## 4H-silicon carbide, Au substituting for Si (Au_Si), 4H polytype, charge -1, spin 1, on the hexagonal site of Si, about Cs symmetry, nucleus: Si with 4 C at 1.83 to 1.89 Å, 3.16 Å from the atom with the most spin, mean of 2 alike
HSE06 results
remark: the ground state is unsure
spin density integrated over the atom's Voronoi cell: 0.003 electrons
PAW-sphere s spin population of the atom: -0.002 electrons
p contribution to the site's PAW-sphere spin magnetisation: -0.004 electrons
atomic d spin population ρd (PAW sphere): 0.006 electrons